Within DSH, CsNaOsO4 [I-4, no. 82] is found to have a computed band gap of 5.10 eV.